Simulation summary

r2SCAN meta-GGA run on LiLuW₂O₈ (lithium lutetium tungsten oxide) in I-4 finished: heat of formation = -2.70 eV/atom
HSE06 hybrid DFT run on Ba₂HfMoO₆ (barium hafnium molybdenum oxide) in P4/mmm finished: heat of formation = -2.92 eV/atom
DFT (PBE) run on Sr₃TcO₆ (strontium technetium oxide) in P2₁/c finished: heat of formation = -2.35 eV/atom
DFT (PBE) run on MgNi₃B₂ (magnesium nickel boride) in P6₂22 finished: heat of formation = -0.39 eV/atom